Task: estimate the r2SCAN result for AgBS₂ (space group R3c, #161).
Answer: switching barrier upper bound 81.5 meV/atom, polar well depth upper bound 38.1 meV/atom, ideal switching field upper bound 80.2 MV/cm and non-polar reference's energy above the crystal 81.5 meV/atom

Task: estimate the r2SCAN with spin–orbit coupling result for conduction-band electrons in brownmillerite-type In₂O₅Sr₂.
Answer: highest power factor over relaxation time (300 K) 2.3 ×10¹⁰ W/(m K² s), highest power factor over relaxation time (600 K) 6.4 ×10¹⁰ W/(m K² s) and highest power factor over relaxation time (900 K) 11 ×10¹⁰ W/(m K² s)

Q: What does r2SCAN+U and HSE06 give for CuNi2(PO4)2 (space group P21/c)?
A: The strongest infrared line is 963 cm-1, the strongest infrared line's intensity is 1780 km/mol, the total infrared intensity is 8125 km/mol and the highest polar longitudinal frequency is 1165 cm-1.

Task: estimate the r2SCAN result for CaO₈Si₃Zn (space group P1̄, #2) (remark: without LO-TO splitting).
Answer: highest zone-center phonon frequency 1166 cm⁻¹